rhombohedral Mg₃Ga₂O₆ (R3m, #160), V(O) (q = 0) (site 3 of 6), 33-atom supercell, referenced to the pure elements by PBEsol → defect formation enthalpy ΔHf 3.96 eV
orthorhombic Ba₃AuGa (Fmmm, #69), V(Ga) (q = 0), 30-atom supercell, referenced to the pure elements by PET-OMAD-S (machine-learned potential) → defect formation enthalpy ΔHf 1.42 eV
tetragonal Sc₃Ru₄Si (P4/mmm, #123), V(Sc) (q = 0) (14-fold site), 32-atom supercell, referenced to the pure elements by PET-OMAD-S (machine-learned potential) → defect formation enthalpy ΔHf 4.66 eV
monoclinic Ta₆WC₇ (C2/m, #12), V(W) (q = 0), 56-atom supercell, referenced to the pure elements by r²SCAN+SOC (remark: doubtful: it includes the strain energy of another functional's geometry) → defect formation enthalpy ΔHf 0.94 eV
rhombohedral RuAgBi₂O₆ (R3, #146), V(Bi) (q = 0) (site 2 of 2), 30-atom supercell, referenced to the pure elements by SevenNet-0 (machine-learned potential) → defect formation enthalpy ΔHf 3.35 eV
rhombohedral Cd₅Zn₂S₆Se (R3m, #160), V(S) (q = 0) (site 3 of 6), 42-atom supercell, referenced to the pure elements by PBEsol → defect formation enthalpy ΔHf 2.60 eV
monoclinic CuI₂O₆ (P2₁/m, #11), V(O) (q = 0) (site 3 of 4), 36-atom supercell, referenced to the pure elements by r²SCAN+rVV10 → defect formation enthalpy ΔHf 1.98 eV
V5RuGa2 (P-4m2), neutral O interstitial, 32-atom cell, from the pure elements by HSE06 (remark: doubtful: it includes the strain energy of another functional's geometry) → defect formation enthalpy ΔHf -2.47 eV